Simulation summary

compound, symmetry, case, theory, result, experiment
(110) beta-CSi surface, -, 7.7 Å thick hydrogen-passivated film, DFT-LDA, electron affinity 3.3 eV, -
NiAs-type NiTe, P63/mmc, "(11-20) surface, 6.0 Å film", SevenNet-l3i5 (machine-learned potential), surface energy 0.4 J/m2, -
trigonal GaP, No. 156, "Cd_Ga defect, 1/18 substitution", DFT-LDA, theoretical widest gap near the Fermi level 1.147 eV; theoretical gap between filled and empty levels 0.000 eV, GaP (F-43m): band gap 2.25 eV (p-type)
(110) rutile-type O2Si surface, -, slab thickness = 14.8 Å, PET-OMat-S+D3(BJ) (machine-learned potential), surface energy 1.6 J/m2, O2Si (phase not stated): mean surface energy 0.307 J/m² (silica)
Ga3SSe2, -, isolated sheet, GGA-PBE, formation energy -0.6 eV/atom, -
hexagonal Hf5Sc, No. 189, -, GGA-PBEsol, volume 22 Å³/atom, -
AlBP2, P-4m2, -, PET-OMat-S (machine-learned potential), volume 16 Å³/atom, -
orthorhombic MoS8TaW2, No. 25, "Nb_W defect (site 1 of 2), 12.5% Nb substitution", r2SCAN+D3(BJ), lattice constant a 3.225 Å; lattice constant b 12.21 Å; lattice constant c 5.587 Å; mean distance from the doped site to its 6 nearest neighbours 2.454 Å; change in volume per atom 0.419 %, -